Simulation summary

We ran r²SCAN+rVV10//rev-vdW-DF2 on Co(iPr-amd)2 adsorbed on Co/Si-terminated CoSi(100) precovered with 14.1 Si per nm² (1.56 nm² cell, iPr-amd: N,N'-diisopropylacetamidinate) (remark: the same calculation in rev-vdW-DF2 missed its lab check on clean surfaces; the energy of spin polarization is rev-vdW-DF2's; close to its periodic image, so may depend on the cell's size; the clean surface was searched harder than the layer; the slab's lower magnetic state isn't used; may be bound too weakly, as this method favours another spin; it binds differently on the clean surface) and found that its change in adsorbate binding energy from the clean surface (positive = weakened, negative = strengthened) is 2.31 eV. When NH2NH adsorbed on Ru(10-15) precovered with 1.8 (Cp) per nm² (1.69 nm² cell) is calculated with rev-vdW-DF2 (remark: this method missed its lab check on clean surfaces; the clean surface was searched harder than the layer; the clean surface's cell may differ in width), the change in adsorbate binding energy from the clean surface (positive = weakened, negative = strengthened) is 0.28 eV.